We ran PBEsol+DMFT on HfTiGe (I4/mmm, no. 139) and found that its calculated VBM–CBM gap is 0.00 eV.
When LaSc2AlO6 (R3, no. 146) is calculated with vdW-DF-cx, the formation energy from the elements is -3.70 eV atom⁻¹.
When ZrIrGe (Pnma, no. 62) is calculated with r2SCAN+rVV10, the formation energy from the elements is -0.98 eV atom⁻¹.
We ran DFT (PBEsol) on Al replacing Sn in ζ-Cu10Sn3 (P6_3/m, no. 176) (1 in 6) (remark: doubtful) and found that its density of states within about 0.4 eV of the Fermi energy is 0.227 states/eV per atom.
When a neutral Bi vacancy in Ti6Bi2As (P31m, no. 157) (27-atom cell) is calculated with WC, the density of states within about 0.4 eV of the Fermi energy is 1.027 states/eV per atom.
When a neutral S vacancy (3-fold site) in Rh3S8 (R-3, no. 148) (33-atom cell) is calculated with hybrid DFT (HSE06), the density of states within about 0.4 eV of the Fermi energy is 0.193 states/eV per atom.
We ran DFT (r2SCAN) on Sc3InCr2O12 (Amm2) (remark: doubtful) and found that its hole effective mass (harmonic mean over directions) is 2.067 mₑ.
When TaNb2Si6 (C222, no. 21) is calculated with DFT (r2SCAN), the density of states within about 0.2 eV of the Fermi energy is 0.343 states/eV per atom.